{"formula": "amorphous SiO2 surface bearing 4.1 OH groups per nm²", "case": "1-octanethiol adsorbed, 2.90 nm² cell, gas at 10 Pa", "xc": "transition-state theory on optB88-vdW//r2SCAN+rVV10", "remark": "not checked against measurements; one patch of a glass that a learned potential made; the slab has a lower form", "log10 of the equilibrium fractional coverage of the molecular (non-dissociated) precursor state at 250 °C, ignoring its reactions": -2.5}